First-principles data

PBE+D3(BJ) run on MoNbS₄ (P-6m2), -1% strain applied along the [11-20] axis finished: mean atomic volume = 17.8 Å^3/atom
GGA-PBEsol run on CsBSe3 (P21/c), -3% uniaxial strain along [010] finished: longest Cs–X distance (X = first-shell neighbor) = 4.030 Å, mean strain normal to the load axis = 1.053 %
GGA-PBEsol run on Ge₅SiN₈ (I-4), under biaxial strain of -4.5% in the (100) plane finished: ΔE vs. the undeformed cell = 32.93 meV per atom, half-trace of the in-plane stress tensor (compression negative) = -9.797 GPa
AM05+U run on kutnohorite MnCaC₂O₆, keeping the CaMgC₂O₆ lattice finished: electron band mass = 1.37 m_e